DFT results

HSE predicts that Al4Ge (I4/m) has a density of states within about 0.2 eV of the Fermi level of 0.385 states/eV per atom. r²SCAN gives Pd5Ge (R32) a density of states within about 0.2 eV of the Fermi level of 0.689 states/eV per atom. GGA-PBEsol predicts that ZrNbSn (I4/mmm) has a density of states within about 0.2 eV of the Fermi level of 0.562 states/eV per atom, a shear modulus (Hill average) of 44.85 GPa, a Young's modulus (Hill average) of 121.2 GPa, an elastic constant C11 of 160.9 GPa, an elastic constant C12 of 141.2 GPa and an elastic constant C13 of 95.52 GPa. r²SCAN predicts that CoNi2AgAl4 (P4/mmm) has a density of states within about 0.2 eV of the Fermi level of 0.527 states/eV per atom. GGA-PBEsol gives Ba2Sr2Cu (P4/mmm) a density of states within about 0.2 eV of the Fermi level of 1.036 states/eV per atom, a shear modulus (Hill average) of 8.43 GPa, a Young's modulus (Hill average) of 21.44 GPa, an elastic constant C11 of 26.08 GPa, an elastic constant C12 of 12.17 GPa and an elastic constant C13 of 9.08 GPa. LDA gives V2Ag (Fmmm) a density of states within about 0.2 eV of the Fermi level of 0.905 states/eV per atom and a mean Fermi velocity of 2.838 10⁵ m/s. HSE gives WCu (P63/mmc) (at the lattice parameters of NbCu) a density of states within about 0.2 eV of the Fermi level of 0.941 states/eV per atom and a mean Fermi velocity of 3.289 10⁵ m/s. AM05 predicts that Zr2TiCu (P4/mmm) has a density of states within about 0.2 eV of the Fermi level of 0.791 states/eV per atom and a mean Fermi velocity of 3.038 10⁵ m/s. r²SCAN gives WNi3Cu2 (P4/mmm) a density of states within about 0.2 eV of the Fermi level of 0.758 states/eV per atom, a Drude plasma energy (mean over directions) of 4.919 eV, a Drude plasma energy (in the basal plane) of 5.046 eV, a Drude plasma energy (along c) of 4.655 eV, a resistivity times mean free path, ρλ (mean over directions) of 8.836 10⁻¹⁶ Ω m² and a resistivity times mean free path, ρλ (in the basal plane) of 8.579 10⁻¹⁶ Ω m². PBEsol+SOC predicts that VSe2 (R3m) (P = 1 GPa) has a density of states within about 0.2 eV of the Fermi level of 0.498 states/eV per atom, a largest spin moment on one atom of 0.799 μB and a largest orbital moment on one atom, in size of 0.003 μB. vdW-DF-cx gives Ba2AuCu (Fm-3m) (at the lattice parameters of Ca2AuCu) a density of states within about 0.2 eV of the Fermi level of 0.738 states/eV per atom and a mean Fermi velocity of 5.430 10⁵ m/s. WC gives MoCu2 (Fd-3m) (on the lattice of MoNi2) a density of states within about 0.2 eV of the Fermi level of 0.794 states/eV per atom. r²SCAN gives Pd5Pt (P4/mmm) a density of states within about 0.2 eV of the Fermi level of 2.049 states/eV per atom, a shear modulus (Hill average) of 43.41 GPa, a Young's modulus (Hill average) of 121.4 GPa, an elastic constant C11 of 272.2 GPa, an elastic constant C12 of 141.9 GPa and an elastic constant C13 of 183.2 GPa. LDA predicts that Hf2PdN (P63/mmc) has a density of states within about 0.2 eV of the Fermi level of 0.689 states/eV per atom. MVS gives PdAu2Sn4 (R-3m) a density of states within about 0.2 eV of the Fermi level of 0.375 states/eV per atom. AM05 gives Ba2GaO4 (I4/mmm) a density of states within about 0.2 eV of the Fermi level of 1.235 states/eV per atom. LDA gives ZrHf3C4 (Cmmm) (on the lattice of ZrTa3C4) a density of states within about 0.2 eV of the Fermi level of 0.139 states/eV per atom. rVV10 predicts that Ga2Sb2SeSTe4 (P2/m) (remark: doubtful) has a density of states within about 0.2 eV of the Fermi level of 0.450 states/eV per atom. r2SCAN-L gives TaWNb2C4 (Pmm2) (at the lattice parameters of TaWMo2C4) a density of states within about 0.2 eV of the Fermi level of 0.622 states/eV per atom. PBEsol+D3 predicts that AgTeF6 (Fm-3m) has a density of states within about 0.2 eV of the Fermi level of 0.168 states/eV per atom. GGA-PBEsol gives NbPt (Amm2) a density of states within about 0.2 eV of the Fermi level of 1.098 states/eV per atom. HSEsol predicts that TaMoW2 (Fm-3m) has a density of states within about 0.2 eV of the Fermi level of 0.309 states/eV per atom. HSE gives AuInSb (P4/nmm) a density of states within about 0.2 eV of the Fermi level of 0.332 states/eV per atom. WC gives ordered Sr0.5Ca0.5Al (Amm2) a density of states within about 0.2 eV of the Fermi level of 0.553 states/eV per atom and a mean Fermi velocity of 4.939 10⁵ m/s. HSE predicts that WRh (P4/mmm) has a density of states within about 0.2 eV of the Fermi level of 0.355 states/eV per atom and a mean Fermi velocity of 9.459 10⁵ m/s. SG4 predicts that CaYIr2 (P4/mmm) has a density of states within about 0.2 eV of the Fermi level of 0.479 states/eV per atom. optB88-vdW predicts that Mn2CoSn (F-43m) (-2% biaxial strain in the (111) plane) has a density of states within about 0.2 eV of the Fermi level of 1.364 states/eV per atom and a mean Fermi velocity of 2.043 10⁵ m/s. HISS+SOC predicts that YAuSn (P63mc) has a density of states within about 0.2 eV of the Fermi level of 0.117 states/eV per atom. MS-B86bl gives Mg4YSc3Ir2 (Amm2) a density of states within about 0.2 eV of the Fermi level of 0.566 states/eV per atom. HSE gives Ta3Ti5 (P4/mmm) (remark: doubtful: the k-mesh, or the interpolation on it, may be too coarse) a density of states within about 0.2 eV of the Fermi level of 1.184 states/eV per atom. r²SCAN gives Ir2ZnGa (Fm-3m) a density of states within about 0.2 eV of the Fermi level of 0.223 states/eV per atom, a mean Fermi velocity of 10.54 10⁵ m/s, a Drude plasma energy (mean over directions) of 6.971 eV and a resistivity times mean free path, ρλ (mean over directions) of 11.00 10⁻¹⁶ Ω m². r²SCAN gives Nb3Ir2NiZnAl2 (Amm2) a density of states within about 0.2 eV of the Fermi level of 0.403 states/eV per atom.